DFT results

| formula | symmetry | method | remark | result |
|---|---|---|---|---|
| monoclinic TiCuZn11 | C2/m, #12 | r2SCAN | - | ρλ product along the least favorable axis 24.3 ×10⁻¹⁶ Ω m² |
| triclinic C2H9N4O5P | P-1, #2 | r2SCAN+rVV10 | - | C44 4.5 GPa; C55 4.9 GPa; C66 13.8 GPa; C14 3.1 GPa; C15 2.2 GPa; C16 7.2 GPa |
| RaYBr5 | C2/c | r2SCAN+rVV10 | - | cell volume per atom 30.7 Å3/atom |
| tetragonal YbOs2P2 | I4/mmm, #139 | HSE06 | - | calculated band gap including spin-orbit coupling 0.00 eV |
| tetragonal Y3IrAu2 | P4/mmm, #123 | r2SCAN | - | ρλ product along the least favorable axis 15.7 ×10⁻¹⁶ Ω m² |
| La2Sc2Sb2P | I4/mmm | r2SCAN+rVV10 | - | colour parameter L* 66; a* coordinate in CIELAB color space -1; CIELAB b* 0.00; CIELAB chroma 1 |
| Na2PrErTe4 | P2/m | r2SCAN+rVV10 | - | effective electron mass in the b direction 0.37 m0; electron effective mass perpendicular to the bc plane 0.45 m0; electron m* (∥ c) 0.70 m0 |
| orthorhombic Fe4O3F5 | Cmcm, #63 | r2SCAN+U | - | C44 49.9 GPa; C55 60.3 GPa; C66 26.2 GPa |
| YZn9Al2 | I41/amd | r2SCAN | - | interband part of Im ε(ω) at a photon energy of 0.5 eV 141; interband part of Im ε(ω) at a photon energy of 0.75 eV 97; interband part of Im ε(ω) at a photon energy of 1 eV 67; interband part of Im ε(ω) at a photon energy of 1.25 eV 56; interband part of Im ε(ω) at a photon energy of 1.5 eV 51; interband part of Im ε(ω) at a photon energy of 2 eV 40 |
| cubic Sc2CoRh | Fm-3m, #225 | r2SCAN | - | avg. Bader charge (Sc) 1.50 e; avg. Bader charge (Co) -1.06 e; avg. Bader charge (Rh) -1.95 e |
| Na2MnO2 | C2/c | HSE06 | - | largest sphere-integrated Mn moment magnitude 3.97 Bohr magnetons |
| hexagonal YPt2Al3 | P6/mmm, #191 | r2SCAN | - | electronic DOS at the Fermi energy 0.33 per eV per atom |
| cubic CuNiCo4S8 | F-43m, #216 | r2SCAN | - | volume scaling exponent of the magnetic moment 10.6; bulk modulus of elasticity 109 GPa |
| tetragonal CaCrIn5 | P4/mmm, #123 | r2SCAN | - | hyperbolic bandwidth 0.00 eV; average interband dielectric loss factor ε″ over the 800–2500 nm band 50 |
| hexagonal Ti4CuSnN2 | P-6m2, #187 | r2SCAN | - | interband part of Im ε(ω) at a photon energy of 0.5 eV 66; interband part of Im ε(ω) at a photon energy of 0.75 eV 70; interband part of Im ε(ω) at a photon energy of 1 eV 58; interband part of Im ε(ω) at a photon energy of 1.25 eV 32; interband part of Im ε(ω) at a photon energy of 1.5 eV 20; interband part of Im ε(ω) at a photon energy of 2 eV 21 |
| tetragonal K2CuAuI6 | I4/mmm, #139 | r2SCAN+rVV10 | - | energy above the ground-state hull 52 meV per atom; atomization energy per atom 2.56 eV atom⁻¹; theoretical density 4.87 g/cm3; SOC-corrected formation energy -0.692 eV atom⁻¹ |
| SmBiO4 | C2/c | r2SCAN | - | NN Bi–O separation 2.02 Å; NN Sm–O separation 2.34 Å |
| monoclinic Na3HoSc2Se6 | C2/m, #12 | r2SCAN | - | cell volume per atom 23.7 Å3/atom |
| monoclinic Ca8CuGa2 | C2/m, #12 | r2SCAN | - | Cu-site Vzz 1.69 ×10²¹ V/m²; EFG asymmetry parameter η at the Cu site 0.62; size of the Cu NMR quadrupolar coupling CQ 8.97 MHz; highest ν_NQR(Cu) 4.76 MHz; Ga-site Vzz -4.95 ×10²¹ V/m²; EFG asymmetry parameter η at the Ga site 0.55 |
| tetragonal CdBeS2 | I-42d, #122 | r2SCAN | - | shear elastic modulus 35.1 GPa; tensile modulus 91.4 GPa; negative ratio of transverse to axial strain 0.30; theoretical density 4.04 g/cm3; bulk modulus of elasticity 75.8 GPa; elastic anisotropy (universal index) 0.75 |
| cubic HfTiRh2 | Fm-3m, #225 | r2SCAN | - | interband part of Im ε(ω) at a photon energy of 0.5 eV 51; interband part of Im ε(ω) at a photon energy of 0.75 eV 32; interband part of Im ε(ω) at a photon energy of 1 eV 13; interband part of Im ε(ω) at a photon energy of 1.25 eV 9.7; interband part of Im ε(ω) at a photon energy of 1.5 eV 8.6; interband part of Im ε(ω) at a photon energy of 2 eV 7.1 |
| cubic AgPd4Se8 | F-43m, #216 | r2SCAN | - | silver 4d occupation number per atom 9.7; DOS-weighted average of E − EF over occupied Ag 4d states -4.52 eV; palladium 4d occupation number per atom 8.7; DOS-weighted average of E − EF over occupied Pd 4d states -4.24 eV; selenium 4p occupation number per atom 4.4; DOS-weighted average of E − EF over occupied Se 4p states -3.57 eV |
| tetragonal RbKGa2F8 | I-4, #82 | r2SCAN shifted to the HSE06 gap | - | direct absorption edge (α = 1 μm⁻¹) 8.22 eV; calculated absorption onset relative to the band gap 0.01 eV; direct absorption edge (α = 10 μm⁻¹) 8.59 eV; direct optical absorption coefficient α at λ = 589 nm 0.00 per μm; theoretical maximum power conversion efficiency of a 0.5 μm thick solar cell from direct absorption 0.0 % |
| triclinic Ho2Cu(SO4)2(TeO3)2 | P-1, #2 | r2SCAN+U | 4f levels left out | calculated direct gap Eg^dir 2.71 eV; calculated band gap including spin-orbit coupling 2.68 eV |
| cubic Fr2AgCmBr6 | Fm-3m, #225 | r2SCAN+rVV10 | - | silver 4d occupation number per atom 9.9; barycentre of the filled part of the Ag 4d band referenced to the valence band edge Ev -2.12 eV; occupation number n_6d per Cm atom 1.8; occupation number n_5f per Cm atom 7.2; centroid of the occupied Cm 5f PDOS (VBM set to zero) -2.33 eV; bromine 4p occupation number per atom 5.5 |
| rhombohedral Y8Sb3Te4S | R-3m, #166 | r2SCAN+rVV10 | - | tellurium 5s occupation number per atom 1.6; DOS-weighted average of E − EF over occupied Te 5s states -12.57 eV; tellurium 5p occupation number per atom 4.6; DOS-weighted average of E − EF over occupied Te 5p states -4.20 eV; sulfur 3p occupation number per atom 4.6; DOS-weighted average of E − EF over occupied S 3p states -5.39 eV |
| Ba2IrCuGa6 | R-3m | r2SCAN | - | B0 71 GPa |
| antiperovskite Mn3ZnN | Pm-3m | r2SCAN + spin-orbit coupling | - | magnetic anisotropy energy density -1.07 MJ/m³; magnetic anisotropy energy (MAE) -0.14 meV per magnetic atom |
| triclinic YCoSn2 | P-1, #2 | r2SCAN | - | ΔEf -0.39 eV atom⁻¹ |
| Nb7W | I4/mmm | r2SCAN | metallic, and in good metals electrons carry most of the heat | κe at 300 K (Wiedemann–Franz, PBEsol) 47 W m-1 K-1; B/G 6.48; longitudinal sound velocity vL 4.82 km s⁻¹; sound velocity vT (shear mode) 1.72 km s⁻¹; vm 1.96 km s⁻¹; T_Debye 224 K; amorphous limit of the lattice thermal conductivity 0.68 W m-1 K-1 |
| monoclinic Cu5MgCl12 | C2/m, #12 | r2SCAN+U+rVV10 | - | copper 3d occupation number per atom 9.3; barycentre of the filled part of the Cu 3d band referenced to the valence band edge Ev -3.30 eV; chlorine 3p occupation number per atom 5.5; barycentre of the filled part of the Cl 3p band referenced to the valence band edge Ev -2.11 eV |
| Sn3O4 | P21/c | r2SCAN+rVV10 | - | B0 42 GPa |